r²SCAN+rVV10 run on amorphous HfO₂ with 6.7 OH/nm² after adsorption of 6.7 HCl/nm², 1.20 nm² surface cell (remark: a rebuilt layer, which a real surface needn't reach; one patch of a glass that a learned potential made) finished: average Bader charge before modification on lifted surface O bonded to 1 added H = -1.29 e, mean Bader charge of lifted surface O bonded to 1 H from the added atoms, after modification = -1.20 e
r2SCAN meta-GGA run on amorphous In-Ga-Zn oxide (In:Ga:Zn = 3:1:2), O atom (bonded to 2 In and 2 Zn; to 1 In and 2 Zn without the defect; 3.00 Å from the defect) at interstitial H (charge -1; as H on metal; nearest metals Ga at 1.6 Å, Zn at 2.1 Å, In at 3.1 Å, Zn at 3.2 Å and In at 3.3 Å) (remark: not checked against measurements; a learned potential made the glass; usually not the lowest form at this charge; includes a lasting rearrangement of the glass; without the cell's charged background, about 0.2 eV higher per unit of positive charge; with the core hole its sign may differ) finished: initial-state O 1s core-level binding energy shift relative to the O average in the defect-free film = -0.47 eV, ΔEB(O 1s, initial state) with respect to the same site in the defect-free cell = 0.22 eV
r2SCAN meta-GGA run on tetragonal PTO, gallium on the titanium site finished: Bader charge of the Ga atom in charge state -1 = 1.97 e
r²SCAN+rVV10 run on N substitutional at the O site of freestanding single-layer SnO (remark: an unsure charge correction; such values missed their lab check) finished: transition level ε(1-/2-) measured from the VBM = 4.16 eV, transition level ε(1-/2-) measured down from the CBM = -0.74 eV, vacuum-aligned ε(-1/-2) = -1.70 eV
transition-state theory on HSE06-D3(BJ)//r²SCAN+rVV10 run on amorphous SiO₂ with 4.1×10¹⁴ OH/cm², reaction Si(nBu)(OH)3 → C4H11O3Si* + H* (by O-H scission, opening one of the surface's Si-O bonds; Si(nBu)(OH)3 = butyltrihydroxysilane), 1.45 nm² surface unit cell, gas-phase pressure of 10 Pa (remark: r2SCAN+rVV10 missed its lab check on sticking probabilities; one patch of a glass that a learned potential made; the product can fall back, so it assumes a further step that takes 1 s; the slab has a lower form) finished: log10(net TOF / s⁻¹) at 150 °C, without competing reactions = 2.8, log10(net TOF / s⁻¹) at 250 °C, without competing reactions = 0.6, log10(net TOF / s⁻¹) at 350 °C, without competing reactions = -2.1, log10(net TOF / s⁻¹) at 450 °C, without competing reactions = -4.0
CCSD(T) with measured sublimation enthalpies and rev-vdW-DF2's formation energy of the solid run on reaction Ta(CH3O)5(g) + 2 SiH2Cl2(g) → TaSi2(s) + 5 CO(g) + 15/2 H2(g) + 4 HCl(g) finished: 298 K reaction enthalpy = 9.91 eV
r²SCAN ΔSCF run on amorphous phase of In-Ga-Zn-O with 5:1:6 cation stoichiometry, O atom (neighbours Ga at 1.87 Å (which has 4 O), Zn at 2.06 Å (4 O), In at 2.16 Å (6 O), In at 2.26 Å (5 O)), sample 2, generated by quenching, no defect introduced (remark: not checked against measurements; a learned potential made the glass) finished: core-electron binding energy shift ΔCEBE of O 1s from the O mean in the defect-free film = 0.03 eV
PBE0-D3(BJ)//ωB97X-D3(BJ) run on gas-phase dissociative ionization e⁻ + Mg(NH2)(NEtMe) → Mg(NEtMe) + NH2⁺ + 2 e⁻ (remark: not checked against measurements) finished: thermodynamic threshold energy at 0 K = 14.49 eV